Bi2GeO5 (space group Cmc21, orthorhombic), (001) plane strained biaxially by +1.5% by DFT (r2SCAN) -> longest distance from Ge to its first shell of neighbours 1.802 Å, strain normal to the (001) plane -0.640 %
Sr2Mn4Si3Ge (space group Amm2), at 8 GPa by DFT-PBEsol -> longest distance from Si to its first shell of neighbours 2.321 Å, change in volume -7.715 %
WCoPt2 (space group P4/mmm) by DFT-PBEsol (remark: not the ground state) -> net magnetic moment 0.18 μB per atom
SbAl7As8 (space group Pmm2) by DFT-PBEsol -> volume 24.0 Å³ per atom